crystal; symmetry; system; method; remark; result
PdFe5Pt; Cm, No. 8; -; PBEsol; -; volume 12.5 A^3/atom
CsTiSeS2; P-1, No. 2; -; PBEsol; -; volume 30.3 A^3/atom
In4GaAsSb4; R3m; neutral As interstitial, 30-atom cell; r2SCAN+SOC; doubtful: a missing or small moment may come from starting with too little spin, or none; DOS near EF (about ±0.4 eV) 0.128 states/eV per atom
Li3CuCl4; R3m; -; PBEsol; without LO-TO splitting; highest phonon wavenumber at q = 0 (without LO–TO splitting) 413 cm⁻¹
Fe7PdB4; Immm; close pair; PBEsol; -; "DOS near EF (about ±0.4 eV) 0.793 states/eV per atom; spin polarization around the Fermi energy -20.73 %; total spin magnetic moment of the cell 25.47 μ_B; highest spin moment of any atom 2.085 μ_B; pair interaction energy E_int (negative values indicate attraction) 0.014 eV"
InGa3AlP5; Cm; (010) surface, 5.9 Å film; r2SCAN; -; E_vac − E_CBM 4.85 eV
BiSO3F; P21/m, No. 11; (100)-oriented surface, film 9.1 angstroms in thickness; r2SCAN; -; E_surf 0.17 J/m2
Ag2HfCl6; P-31m, No. 162; 2D slab, layer count 1; rVV10; -; E_vac − E_CBM 4.47 eV